DFT results

We ran PBEsol ΔSCF on r2SCAN+rVV10 geometries on a surface Ru atom (bonded to 9 Ru, and to N of the adsorbate; level with the adsorbate-free surface's top heavy atom; one of 2 alike) beside the adsorbed product of the step SiMe3(NMe2) → SiMe3* + NMe2* on pristine ruthenium (0001) substrate (areal coverage of 0.99 per square nanometer) (remark: its lab check passed, but had no case like this; the product may have lower forms) and found that its core-level Ru 3d5/2 binding energy (from the Fermi level, calibrated to one measured line) is 279.82 eV and its core-level Ru 3d5/2 binding-energy shift (relative to the substrate's own line) is -0.18 eV.